According to WC, La6C2BiSb [Fm-3m] (remark: doubtful: it includes the strain energy of another functional's geometry) has an energy of mixing from La3CSb and La3CBi in the Pm-3m structure of 0.824 meV/atom.